Computed values

gaseous silicon dichloride (SiCl2), Cl atom (bonded to Si; one of 2 alike), isolated molecule
functional: all-electron r2SCAN ΔSCF on r2SCAN+rVV10 geometries
Cl 2p3/2 binding energy minus that of Cl bonded to H in gaseous HCl: -1.23 eV

AlN(0001) with 0.75 F per top-layer Al atom, Cl atom (bonded to Ti, and to Al of the surface; one of 2 alike) of intact adsorbed TiCl4, coverage 1.00 per nm²
functional: r2SCAN ΔSCF on r2SCAN+rVV10 geometries
remark: not checked against measurements; the slab has an unscreened polarization field; a bond of the surface opens
Cl 2p3/2 binding energy minus that of Cl bonded to Ti in gaseous TiCl4: -0.51 eV
Cl 2p3/2 binding-energy shift excluding final-state relaxation, relative to Cl bound to Ti in gaseous TiCl4: 0.52 eV
final-state term of ΔBE(Cl 2p3/2) vs. gas-phase TiCl4 (reference Cl bonded to Ti): -1.03 eV

W(110), with half a layer of O in threefold hollows (2×1), Cl atom (in Cl3Hf; bonded to Hf) of the adsorbed product of the step HfCl4 → HfCl3* + Cl*, coverage 0.88 per nm²
functional: PBEsol ΔSCF on r2SCAN+rVV10 geometries
remark: not checked against measurements; the product may have lower forms
Cl 2p3/2 binding energy shift relative to Cl bonded to Hf in gas-phase HfCl4 (work function of the adsorbate-free surface added): -1.92 eV

clean Si0.5Ge0.5(100)-p(2×2) with buckled dimers, Cl atom (in Cl5Si2; bonded to Si; Cl-Si 2.10 Å) of reacted Si2Cl6 (split into Cl5Si2 (on Ge) and Cl (on Si)), coverage 0.82 per nm²
functional: r2SCAN ΔSCF on r2SCAN+rVV10 geometries
remark: not checked against measurements; one random arrangement of the alloy; other products may be lower
Cl 2p3/2 binding energy minus that of Cl bonded to Si in gaseous Si2Cl6: -1.24 eV
Cl 2p3/2 binding-energy shift excluding final-state relaxation, relative to Cl bound to Si in gaseous Si2Cl6: 0.75 eV
final-state term of ΔBE(Cl 2p3/2) vs. gas-phase Si2Cl6 (reference Cl bonded to Si): -1.99 eV

hydroxylated MgO(111) surface with 13.1 bridging OH groups per nm², Cl atom (bonded to B; accepting 2 H bonds from O; one of 3 alike) of intact adsorbed BCl3, coverage 1.09 per nm²
functional: HSE06 ΔSCF on r2SCAN+rVV10 geometries
remark: not checked against measurements; a bond of the surface opens
Cl 2p3/2 binding energy minus that of Cl bonded to B in gaseous BCl3: -5.26 eV

bare Cu(111) slab, Cl atom (bonded to 3 Cu of the surface; one of 2 alike) of the adsorbed product of the step WCl4* → WCl3* + Cl* (earlier: WCl5 dissociates at its bond to Cl), coverage 1.14 per nm²
functional: r2SCAN ΔSCF on r2SCAN+rVV10 geometries
remark: not checked against measurements; the product may have lower forms
Cl 2p3/2 binding energy shift relative to Cl bonded to H in gas-phase HCl (work function of the adsorbate-free surface added): -4.27 eV
Cl 2p3/2 BE shift, initial-state part (adsorbate-free surface WF added, reference: Cl bonded to H in gas-phase HCl): 0.08 eV
Cl 2p3/2 BE shift due to final-state effects, referenced to Cl bound to H in HCl vapor (WF of the adsorbate-free surface added to the BE): -4.35 eV

bare Pt(111) slab, Cl atom (bonded to 3 Pt of the surface) of the adsorbed product of the step WCl5 → WCl4* + Cl*, coverage 0.94 per nm²
functional: RPBE ΔSCF on r2SCAN+rVV10 geometries
remark: not checked against measurements; the program warned about the relaxation's electronic state; the product may have lower forms
Cl 2p3/2 binding energy shift relative to Cl bonded to H in gas-phase HCl (work function of the adsorbate-free surface added): -3.36 eV

adsorbate-free hexagonal La2O3(0001), Cl atom (bonded to Hf, and to La of the surface; one of 2 alike) of intact adsorbed HfCl4, coverage 0.83 per nm²
functional: HSE06 ΔSCF on r2SCAN+rVV10 geometries
remark: not checked against measurements; a little less sure, as it converged slowly
Cl 2p3/2 binding energy minus that of Cl bonded to Hf in gaseous HfCl4: -2.62 eV

hydroxylated α-cristobalite SiO2(101) (single silanols, 4.9 OH/nm²), Cl atom (in C6H18BiClSbSi2; bonded to Bi; accepting an H bond from O) of the adsorbed product of the step O-BiCl2* + Sb(SiMe3)3 → O-BiCl(Sb(SiMe3)2)* + SiMe3Cl (earlier: BiCl3 binds at O-H and loses Cl as HCl), coverage 0.61 per nm²
functional: HSE06 ΔSCF on r2SCAN+rVV10 geometries
remark: not checked against measurements; the product may have lower forms; less sure, as electrons probably drifted into a level that the hole pulls down
Cl 2p3/2 binding energy minus that of Cl bonded to Bi in gaseous BiCl3: -1.40 eV

ZnO(10-10) (wurtzite), fluorinated, 11.9 F per square nanometre, Cl atom (bonded to 2 Zn of the surface) of reacted AlCl3 (split into AlCl2 (on F and O) and Cl (on Zn)), coverage 0.75 per nm²
functional: HSE06 ΔSCF on r2SCAN+rVV10 geometries
remark: not checked against measurements; the surface is metastable, as it has a lower form; other products may be lower
Cl 2p3/2 binding energy minus that of Cl bonded to Al in gaseous AlCl3: -0.74 eV

bare GaAs(110), Cl atom (bonded to Ga of the surface) of reacted Si2Cl6 (split into Cl5Si2 (on As) and Cl (on Ga)), coverage 0.74 per nm²
functional: r2SCAN ΔSCF on r2SCAN+rVV10 geometries
remark: not checked against measurements; other products may be lower
Cl 2p3/2 binding energy minus that of Cl bonded to Si in gaseous Si2Cl6: -3.53 eV
Cl 2p3/2 binding-energy shift excluding final-state relaxation, relative to Cl bound to Si in gaseous Si2Cl6: -1.57 eV
final-state term of ΔBE(Cl 2p3/2) vs. gas-phase Si2Cl6 (reference Cl bonded to Si): -1.96 eV

a-HfO2 (6.7 OH/nm²), Cl atom (bonded to S; accepting an H bond from O; one of 2 alike) of intact adsorbed SOCl2, coverage 0.84 per nm²
functional: r2SCAN ΔSCF on r2SCAN+rVV10 geometries
remark: not checked against measurements; one small patch, and a learned potential made the glass; at best metastable, as a reacted form is lower; less sure, as electrons probably drifted into a level that the hole pulls down
Cl 2p3/2 binding energy minus that of Cl bonded to S in gaseous SOCl2: -1.96 eV
final-state term of ΔBE(Cl 2p3/2) vs. gas-phase SOCl2 (reference Cl bonded to S): -1.65 eV

bare monoclinic ZrO2(-111), Cl atom (in Cl3Ti; bonded to Ti, and to Zr of the surface) of the adsorbed product of the step TiCl3* → TiCl2* + Cl* (earlier: TiCl4 dissociates at its bond to Cl), coverage 0.75 per nm²
functional: PBEsol ΔSCF on r2SCAN+rVV10 geometries
remark: not checked against measurements; the product may have lower forms
Cl 2p3/2 binding energy minus that of Cl bonded to Ti in gaseous TiCl4: -1.69 eV